* lithium tetrathiophosphate (Li3PS4) (I-42m, no. 121): DFT-PBE hole mass (harmonic mean over directions) 1.445 m_e
* La2Te2BrCl (P21/c, no. 14), SL with (m, n) = (2, 2): DFT-PBE hole mass (harmonic mean over directions) 0.554 m_e
* PdBrCl (Cc), 1 + 1 superlattice: GLLB-SC hole mass (harmonic mean over directions) 1.912 m_e
* Ba2F2IBr (P4mm, no. 99), SL with (m, n) = (1, 1): DFT-PBEsol (remark: doubtful) hole mass (harmonic mean over directions) 1.018 m_e
* LuCsSeS (P2/m, no. 10), SL with (m, n) = (1, 1): DFT-PBEsol hole mass (harmonic mean over directions) 0.412 m_e
* Zn2GeSe2S2 (Fmm2, no. 42), SL with (m, n) = (1, 1): PW91 hole mass (harmonic mean over directions) 0.373 m_e
* ordered In0.25Al0.75P (Amm2, no. 38): DFT-r2SCAN hole mass (harmonic mean over directions) 0.329 m_e
* aluminum(III) oxide (Al2O3) (Cmc21, no. 36): GLLB-SC (remark: doubtful) hole mass (harmonic mean over directions) 4.354 m_e
* MoWS2Te2 (P3m1, no. 156): PBE+rVV10L hole mass (harmonic mean over directions) 0.971 m_e
* NaAgIn2Se4 (I-4), 1 + 1 superlattice: WC hole mass (harmonic mean over directions) 0.269 m_e
* GeSSe (P3m1, no. 156): r²SCAN+D3(BJ) (remark: doubtful) hole mass (harmonic mean over directions) 0.516 m_e
* Al3PAs2 (I-4m2, no. 119): DFT-PBE hole mass (harmonic mean over directions) 0.267 m_e
* ordered Ga0.5Al0.5P (P-4m2, no. 115): DFT-r2SCAN hole mass (harmonic mean over directions) 0.293 m_e
* SnTiS4 (P3m1, no. 156): PBE+D3(BJ) (remark: doubtful) hole mass (harmonic mean over directions) 0.764 m_e
* ZnMgCd2Te4 (I-4, no. 82), SL with (m, n) = (1, 1): GLLB-SC hole mass (harmonic mean over directions) 0.281 m_e
* carborundum (SiC) (P-6m2, no. 187): rev-vdW-DF2 (remark: doubtful) hole mass (harmonic mean over directions) 0.728 m_e; vs lab value: SiC (6H, P63mc): hole mass = 1 m_e (single overall value)